Computed values

Task: estimate the r²SCAN result for gamma-manganese tetraphosphide (remark: signs depend on the cell's orientation).
Answer: ions' part of the Pockels coefficient (r33) -0.27 pm/V, ions' part of the Pockels coefficient (r31) -0.10 pm/V, ions' part of the Pockels coefficient (r53) -0.07 pm/V, ions' part of the Pockels coefficient (r11) -0.10 pm/V, ions' part of the Pockels coefficient (r23) -0.18 pm/V and ions' part of the Pockels coefficient (r42) -0.12 pm/V